Computed values

compound; system; theory; remark; result
iodine-passivated Si(100)-2×1 surface with one iodine atom on each dimer atom; etch step (*Si)2(*SiI)SiI + HI(g) → (*Si)(*SiI)SiI2 + *SiH (HI breaking the Si-Si back bond), 1.18 nm² cell; r2SCAN+rVV10; "this method missed its lab check on barriers; a lower path may exist; includes the strain of a crowded layer"; "activation barrier (from the adsorbed state) 3.03 eV; transition-state energy (relative to the separated reactants) 2.80 eV; reverse barrier 1.37 eV; overall barrier (largest rise from any state to a later one) 3.03 eV"
OH-functionalized amorphous SiO2 at 4.1 OH/nm²; "etch step (*O)2Si(OH)2 + H2O(g) → (*O)Si(OH)3 + *OH (H2O breaking the Si-O back bond, with a neighbouring group of the surface as the proton's relay; once the site has reacted with 1 H2O), at the Si that starts bonded to O at 1.62, O at 1.63, O at 1.63 and O at 1.64 Å, whose 1.64 Å bond breaks, 1.45 nm² cell"; r2SCAN+rVV10; "this method missed its lab check on barriers; one patch of a glass that a learned potential made; one site of one small amorphous model; the surface is metastable, as it has a lower form"; "activation barrier (from the adsorbed state) 2.28 eV; transition-state energy (relative to the separated reactants) 1.49 eV; reverse barrier 1.74 eV"
Si0.5Ge0.5(100)-(2×1), with one F on each dimer atom; "etch step (*Si)2GeF2 → the surface without it + GeF2(g) (GeF2 leaving; once the site has reacted with 1 F2), at a site where one Ge atom starts bonded to F at 1.72, F at 1.77, Si at 2.39, Si at 2.40 Å, 1.22 nm² cell"; rev-vdW-DF2//r2SCAN+rVV10; "r2SCAN+rVV10 missed its lab check on barriers; one random arrangement of the alloy"; "activation barrier 1.74 eV; reverse barrier (from an intermediate) 1.59 eV; overall barrier (largest rise from any state to a later one, desorption included) 1.79 eV"